Computed values

When the aqueous conversion of [WO2(C2H5O2)(OH)(H2O)] (distorted octahedral, singlet, ligand bound by 1 alcohol O and 1 alcohol OH, protonated at coordinated alcohol O) to [WO(C2H4O2)(OH)2(H2O)] (octahedral, singlet, ligand bound by 2 alcohol O) (balanced by liquid water; ligand, in any protonation state: ethylene glycol) is calculated with LC-ωPBE-D3(BJ)/SMD//B3LYP-D4 with no outer waters (remark: not checked against measurements), the standard Gibbs free energy change at 25 °C is 5.8 kJ mol⁻¹.
We ran LC-ωPBE-D3(BJ)/SMD//B3LYP-D4 with no outer waters on the aqueous conversion of [TiCl2(H2O)4]⁺ (octahedral, doublet) to [TiCl2(H2O)5]⁺ (pentagonal bipyramidal, doublet) (water in the balanced reaction taken as liquid) (remark: not checked against measurements) and found that its standard Gibbs free energy change at 25 °C is 38.0 kJ mol⁻¹.
When the aqueous conversion of [Bi(NH3)2(OH)(H2O)3]²⁺ (roughly octahedral, singlet) to [Bi(NH3)2(OH)(H2O)2]²⁺ (square pyramidal, singlet) (water in the balanced reaction taken as liquid) is calculated with ωB97M-V/SMD//B3LYP-D4 with no outer waters (remark: not checked against measurements), the standard Gibbs free energy change at 25 °C is -2.3 kJ mol⁻¹.
When the aqueous conversion of [CuBr(H2O)3] (distorted tetrahedral, singlet) to [CuBr(H2O)2] (T-shaped, singlet) (water in the balanced reaction taken as liquid) is calculated with r2SCAN-D4/SMD//B3LYP-D4 with no outer waters (remark: not checked against measurements), the standard Gibbs free energy change at 25 °C is -10.0 kJ mol⁻¹.
When the aqueous conversion of [WO2(H2PO4)(OH)(H2O)2] (octahedral, singlet, ligand bound by 1 phosphoryl O, protonated at phosphoryl O ×2) to [WO2(H3PO4)(OH)2(H2O)] (octahedral, singlet, ligand bound by 1 phosphoryl O, protonated at phosphoryl O ×3) (balanced by liquid water; ligand, in any protonation state: phosphate) is calculated with ωB97M-V/SMD//B3LYP-D4 with 12 explicit outer waters and a learned potential's vibrations (remark: not checked against measurements; unsure by about 10 kJ/mol), the standard Gibbs free energy change at 25 °C is 9.0 kJ mol⁻¹.
When the aqueous conversion of [MoCl(OH)4(H2O)]⁻ (distorted octahedral, triplet) to [MoCl(OH)4]⁻ (trigonal bipyramidal, triplet) (water in the balanced reaction taken as liquid) is calculated with PBE0-D3(BJ)/SMD//B3LYP-D4 with no outer waters (remark: not checked against measurements), the standard Gibbs free energy change at 25 °C is -17.4 kJ mol⁻¹.
When the aqueous conversion of [MoF6(H2O)] (capped trigonal prismatic, singlet) to [MoF6] (octahedral, singlet) (water in the balanced reaction taken as liquid) is calculated with r2SCAN-D4/SMD//B3LYP-D4 with no outer waters (remark: not checked against measurements), the standard Gibbs free energy change at 25 °C is 0.5 kJ mol⁻¹.
We ran ωB97M-V/SMD//B3LYP-D4 with 12 explicit outer waters and a learned potential's vibrations on the aqueous conversion of [In(C3H4N2)2(H2O)4]³⁺ (octahedral, singlet, ligand bound by 2 ring N, protonated at ring N ×2) to [In(C3H4N2)2(H2O)5]³⁺ (capped trigonal prismatic, singlet, ligand bound by 2 ring N, protonated at ring N ×2) (balanced by liquid water; ligand, in any protonation state: pyrazole) (remark: not checked against measurements; unsure by about 10 kJ/mol) and found that its standard Gibbs free energy change at 25 °C is 17.0 kJ mol⁻¹.
We ran ωB97M-V/SMD//B3LYP-D4 with no outer waters on the aqueous conversion of [Cr(OH)4(H2O)2]⁻ (octahedral, quartet) to [Cr(OH)4(H2O)]⁻ (square pyramidal, quartet) (water in the balanced reaction taken as liquid) (remark: not checked against measurements) and found that its standard Gibbs free energy change at 25 °C is 20.5 kJ mol⁻¹.
We ran ωB97M-V/SMD//B3LYP-D4 with 12 explicit outer waters and a learned potential's vibrations on the aqueous conversion of [Ti(OH)(H2O)5]³⁺ (octahedral, singlet) to [Ti(OH)(H2O)6]³⁺ (pentagonal bipyramidal, singlet) (water in the balanced reaction taken as liquid) (remark: not checked against measurements; unsure by about 10 kJ/mol) and found that its standard Gibbs free energy change at 25 °C is 23.0 kJ mol⁻¹.
When the aqueous conversion of [CeO(H2O)6]²⁺ (pentagonal bipyramidal, singlet) to [CeO(H2O)7]²⁺ (dodecahedral, singlet) (water in the balanced reaction taken as liquid) is calculated with ωB97M-V/SMD//B3LYP-D4 with 12 explicit outer waters and a learned potential's vibrations (remark: not checked against measurements; unsure by about 10 kJ/mol), the standard Gibbs free energy change at 25 °C is 13.0 kJ mol⁻¹.
When the aqueous conversion of [MoO2F3(H2O)]⁻ (distorted octahedral, singlet) to [MoO2F3]⁻ (trigonal bipyramidal, singlet) (water in the balanced reaction taken as liquid) is calculated with PBE0-D3(BJ)/SMD//B3LYP-D4 with no outer waters (remark: not checked against measurements), the standard Gibbs free energy change at 25 °C is -10.8 kJ mol⁻¹.
We ran ωB97M-V/SMD//B3LYP-D4 with 12 explicit outer waters and a learned potential's vibrations on the aqueous conversion of [Cu(C2H3O2)(H2O)] (linear, singlet, ligand bound by 1 carboxyl O) to [Cu(C2H3O2)(H2O)2] (T-shaped, singlet, ligand bound by 1 carboxyl O) (balanced by liquid water; ligand, in any protonation state: acetate) (remark: not checked against measurements; unsure by about 10 kJ/mol) and found that its standard Gibbs free energy change at 25 °C is 5.0 kJ mol⁻¹.
We ran PBE0-D3(BJ)/SMD//B3LYP-D4 with no outer waters on the aqueous conversion of [Zn(SO4)2(H2O)4]²⁻ (octahedral, singlet, ligand bound by 2 sulfuryl O) to [Zn(SO4)2(H2O)3]²⁻ (square pyramidal, singlet, ligand bound by 2 sulfuryl O) (balanced by liquid water; ligand, in any protonation state: sulfate) (remark: not checked against measurements) and found that its standard Gibbs free energy change at 25 °C is 0.7 kJ mol⁻¹.
When the aqueous conversion of [In(C3H2O4)(OH)(H2O)3] (octahedral, singlet, ligand bound by 2 carboxyl O) to [In(C3H3O4)(OH)2(H2O)3] (octahedral, singlet, ligand bound by 1 carboxyl O, protonated at carboxyl O) (balanced by liquid water; ligand, in any protonation state: malonate) is calculated with LC-ωPBE-D3(BJ)/SMD//B3LYP-D4 with no outer waters (remark: not checked against measurements), the standard Gibbs free energy change at 25 °C is 36.6 kJ mol⁻¹.
When the aqueous conversion of [Ru(C2H5O7P2)(H2O)4] (octahedral, doublet, ligand bound by 2 phosphoryl O, protonated at alcohol O and phosphoryl O) to [Ru(C2H5O7P2)(H2O)4] (octahedral, doublet, ligand bound by 1 alcohol O and 1 phosphoryl O, protonated at phosphoryl O ×2) (ligand, in any protonation state: 1-hydroxyethane-1,1-diphosphonate) is calculated with ωB97M-V/SMD//B3LYP-D4 with no outer waters (remark: not checked against measurements), the standard Gibbs free energy change at 25 °C is 2.6 kJ mol⁻¹.